formula, space group, functional, density of states within about 0.4 eV of the Fermi level [states/eV per atom]
Ta5CoRu5Pt, Imm2, r2SCAN+rVV10, 0.712